First-principles data

With HSE06 hybrid DFT, we obtain for BiCu2LaO2Te2 (space group P4mm) a volume per atom of 20.0 Å³ per atom.
With r2SCAN meta-GGA, we obtain for BLaNTi (space group P4/nmm) (at the lattice parameters of LaRuBN) an average distance from each atom to its closest neighbor of 1.885 angstrom and an avg. NN distance at the Ti site (4 neighbors) of 2.368 angstrom.